| Compound | Symmetry | Case | Functional | Cell volume per atom [Å³/atom] |
|---|---|---|---|---|
| trigonal AlCuAg | No. 156 | +1.2% [0001] uniaxial strain | DFT-PBEsol | 14.7 |
| tetragonal Nb$_{2}$ZnSe$_{6}$ | No. 136 | - | SevenNet-0 (machine-learned potential) | 24.4 |